Calculated properties

- S-doped Σ13 (431)[1̄11] symmetric tilt grain boundary in fcc Cu, one solute per 0.98 nm² of boundary area: RPBE (remark: the same calculation in r2SCAN missed its lab check) E_seg at the most favorable segregation site, relative to a substitutional site in bulk Cu (negative if bound) -0.93 eV